DFT results

formula  method  remark  nearest-neighbour distance to N at the preferred adsorption site [Å]  had at the global-minimum site (zero at the clean surface's outermost atom) [Å]  Bader charge q in the most favorable site [e]  absolute Hirshfeld spin moment of the adatom at its most stable site [Bohr magnetons]
lone cobalt adatom on otherwise adsorbate-free β-Si3N4(0001)  r²SCAN+rVV10  the adatom is metastable, as it's lower once it enters or rearranges the surface; the surface is metastable, as it has a lower form  1.93  0.16  0.78  1.96
Fe_1 on clean ZrN(100)  r²SCAN+rVV10  the program warned about an electronic state  1.89  1.76  -0.31  3.51